Calculated properties

compound  symmetry  theory  result
PbRb4O4  #2  DFT-r2SCAN  mean phonon frequency (Rb) 83 cm-1; mean phonon frequency (Pb) 117 cm-1; mean phonon frequency (O) 298 cm-1
GaZnAsS  #160  DFT-r2SCAN  mean phonon frequency (Zn) 140 cm-1; mean phonon frequency (Ga) 184 cm-1; mean phonon frequency (As) 194 cm-1; mean phonon frequency (S) 258 cm-1
Ti5Ge3  #193  DFT-r2SCAN  mean phonon frequency (Ti) 231 cm-1; mean phonon frequency (Ge) 192 cm-1
ordered CuIn0.5Al0.5Se2  #82  DFT-r2SCAN  mean phonon frequency (Cu) 113 cm-1; mean phonon frequency (In) 123 cm-1; mean phonon frequency (Al) 304 cm-1; mean phonon frequency (Se) 158 cm-1
V2O3F  #63  r²SCAN+U  mean phonon frequency (V) 323 cm-1; mean phonon frequency (O) 454 cm-1; mean phonon frequency (F) 315 cm-1
SnZrSr2O6  #14  DFT-r2SCAN  mean phonon frequency (Sr) 129 cm-1; mean phonon frequency (Zr) 240 cm-1; mean phonon frequency (Sn) 223 cm-1; mean phonon frequency (O) 396 cm-1
Be4BaLi2O6  #130  DFT-r2SCAN  mean phonon frequency (Li) 419 cm-1; mean phonon frequency (Ba) 107 cm-1; mean phonon frequency (Be) 665 cm-1; mean phonon frequency (O) 467 cm-1
Mg5B3O9F  #62  DFT-r2SCAN  mean phonon frequency (Mg) 331 cm-1; mean phonon frequency (B) 901 cm-1; mean phonon frequency (O) 524 cm-1; mean phonon frequency (F) 328 cm-1
Ca4P2O  #139  DFT-r2SCAN  mean phonon frequency (Ca) 181 cm-1; mean phonon frequency (P) 203 cm-1; mean phonon frequency (O) 363 cm-1
cesium heptafluorotungstate(VI) (CsWF7)  #205  DFT-r2SCAN  mean phonon frequency (Cs) 59 cm-1; mean phonon frequency (W) 202 cm-1; mean phonon frequency (F) 339 cm-1
Cu4Sc3Si4  #71  DFT-r2SCAN  mean phonon frequency (Sc) 213 cm-1; mean phonon frequency (Cu) 163 cm-1; mean phonon frequency (Si) 307 cm-1
CuBSeS  I212121  DFT-r2SCAN  mean phonon frequency (Cu) 134 cm-1; mean phonon frequency (B) 543 cm-1; mean phonon frequency (Se) 196 cm-1; mean phonon frequency (S) 317 cm-1
alpha-uranyl hydroxide  -  r²SCAN+rVV10  mean phonon frequency (U) 146 cm-1; mean phonon frequency (O) 422 cm-1; mean phonon frequency (H) 1655 cm-1
Na2LuMoO8P  #73  DFT-r2SCAN  mean phonon frequency (Na) 144 cm-1; mean phonon frequency (Lu) 138 cm-1; mean phonon frequency (Mo) 288 cm-1; mean phonon frequency (P) 653 cm-1; mean phonon frequency (O) 468 cm-1
VBSe3  #148  r²SCAN+rVV10  mean phonon frequency (V) 193 cm-1; mean phonon frequency (B) 563 cm-1; mean phonon frequency (Se) 158 cm-1
NiPbIO6  #149  DFT-r2SCAN  mean phonon frequency 359 cm-1; Debye temperature of the mean phonon frequency 689 K; widest phonon gap 34 cm-1; zero point energy 66.8 meV/atom; isochoric specific heat at 298 K 0.347 J/(g K)